Calculated properties

formula  system  functional  remark  mean phonon-defect scattering rate from the force-constant change alone (2 THz) [ns⁻¹]  mean phonon-defect scattering rate from the force-constant change alone (3 THz) [ns⁻¹]  mean phonon-defect scattering rate from the force-constant change alone (4 THz) [ns⁻¹]  mean phonon-defect scattering rate from the force-constant change alone (6 THz) [ns⁻¹]  mean phonon-defect scattering rate from the force-constant change alone (8 THz) [ns⁻¹]  mean phonon-defect scattering rate from the force-constant change alone (12 THz) [ns⁻¹]
β-SiC  Mn interstitial defect, charge state +2, 5 unpaired electrons, free-carrier scattering neglected, defect concentration 1 × 10²⁰ cm⁻³  PBEsol (partly with r²SCAN force constants) + T-matrix and Boltzmann transport  the same calculation in r2SCAN missed its lab check on dopants that give free carriers; the defect's scattering is probably a little low; leaves out scattering by the defect's spin or reorientation  0.079  0.47  1.7  11  73  160